Simulation summary

formula & theory & remark & result \\
\hline
Sb(0001) bonded to BP(110) (zinc blende type) & r²SCAN+rVV10 & this method failed its lab check & work of separation 0.52 J/m²; work of adhesion (at most twice the metal's surface energy) 0.52 J/m²; contact angle 43 degrees \\
TiO$_2$(110) [P4$_2$/mnm]/InGaSb$_2$(100) [P-4m2] [zincblende (110)] & r²SCAN+rVV10 & - & work of separation 0.72 J/m²; shortest distance across 2.25 Å; interface dipole 0.46 eV \\
CoSi$_2$(111) [Fm-3m]/TiAl(101) [P4/mmm] & r²SCAN+rVV10 & - & work of separation 3.32 J/m²; shortest distance across 2.39 Å; contact potential 0.84 eV \\
bilayer SiH & r²SCAN+rVV10 & - & work of separation 0.127 J/m²; shear stiffness 16.0 GPa/nm; gap between the layers' outermost nuclei 1.345 Å \\
R-3m NaYS2(10-11) on I4/mmm Bi2O2Se(101) & r²SCAN+rVV10 & - & work of separation 0.55 J/m²; shortest distance across 2.26 Å; interface dipole -0.18 eV \\
ZnGeP$_2$(101) [I-42d]/BeTe(110) [F-43m] & r²SCAN+rVV10 & - & work of separation 0.67 J/m²; shortest distance across 2.09 Å; interface dipole 0.12 eV \\
P6/mmm La10Si8O3(10-10) on Pm-3m LaPd3(110) & r²SCAN+rVV10 & - & work of separation 2.95 J/m²; shortest distance across 2.37 Å; contact potential -1.22 eV \\
NbRu(101) [P4/mmm]/ZnTe(100) [F-43m] & r²SCAN+rVV10 & this method failed a lab check: work of separation & work of separation 1.76 J/m² \\
Al(111) bonded to La$_2$SiO$_5$(−101) (X1 oxyorthosilicate type) & r²SCAN+rVV10 & this method failed its lab check & work of separation 0.95 J/m²; work of adhesion (at most twice the metal's surface energy) 0.95 J/m²; contact angle 94 degrees \\
Cmcm Hf3AlN(001) on P63/mmc MoSe2(0001) & r²SCAN+rVV10 & this method failed a lab check: work of separation & work of separation 1.25 J/m² \\
AlF$_3$(0001) [R-3c]/PbO(100) [Pbcm] & r²SCAN+rVV10 & - & work of separation 0.16 J/m²; shortest distance across 3.24 Å; interface dipole 0.12 eV \\
Cu$_3$Sn(001) [Pmmn]/BaO(100) [Fm-3m] & r²SCAN+rVV10 & this method failed a lab check: work of separation & work of separation 0.67 J/m² \\
Fm-3m Cu(111) on Fm-3m Co2MnSn(111) & r²SCAN+rVV10 & - & work of separation 3.62 J/m²; shortest distance across 2.24 Å; contact potential 0.96 eV \\
tetragonal InGaAs2 (100) [zincblende (110)] on a rhombohedral BaSnF6 (01-12) substrate & r²SCAN+rVV10 & - & work of separation 0.39 J/m²; shortest distance across 2.32 Å; interface dipole 0.02 eV \\
HfN(100) [Fm-3m]/Au(100) [Fm-3m] & r²SCAN+rVV10 & - & work of separation 2.51 J/m²; shortest distance across 2.74 Å; contact potential -2.99 eV \\
KInTe$_2$(100) [I4/mcm]/Ge$_2$Sb$_2$Te$_5$(0001) [P-3m1] & r²SCAN+rVV10 & - & work of separation 0.22 J/m²; shortest distance across 3.67 Å; interface dipole -0.01 eV \\
YF$_3$(010) [Pnma]/SnF$_3$(110) [Fm-3m] & r²SCAN+rVV10 & - & work of separation 0.47 J/m²; shortest distance across 2.38 Å; interface dipole 0.26 eV \\
LaYO$_3$(110) [Pnma]/AlN(10-10) [P6$_3$mc] & r²SCAN+rVV10 & - & work of separation 2.36 J/m²; shortest distance across 1.75 Å; interface dipole -1.91 eV \\
CoGe$_2$(201) [Cmce]/Na$_2$PtO$_2$(001) [Immm] & r²SCAN+rVV10 & this method failed a lab check: work of separation & work of separation 0.64 J/m² \\
HfIr$_3$(110) [Pm-3m]/La$_2$Hf$_2$O$_7$(110) [Fd-3m] & r²SCAN+rVV10 & this method failed a lab check: work of separation & work of separation 1.52 J/m² \\
P63/m Ba4Ta2O9(0001) on Fd-3m ZnCr2O4(111) & r²SCAN+rVV10 & - & work of separation 1.08 J/m²; shortest distance across 1.86 Å; interface dipole -4.22 eV \\
CaSnO$_3$(0001) [R-3]/GeSb$_2$Te$_4$(0001) [R-3m] & r²SCAN+rVV10 & - & work of separation 0.34 J/m²; shortest distance across 3.36 Å; interface dipole -0.64 eV \\
ScRh$_3$(111) [Pm-3m]/Zn(0001) [P6$_3$/mmc] & r²SCAN+rVV10 & - & work of separation 3.29 J/m²; shortest distance across 2.58 Å; contact potential 0.14 eV \\
Cr$_5$B$_3$(001) [I4/mcm]/AlGa$_3$N$_4$(010) [Cm] [wurtzite (11-20)] & r²SCAN+rVV10 & this method failed a lab check: work of separation & work of separation 3.98 J/m² \\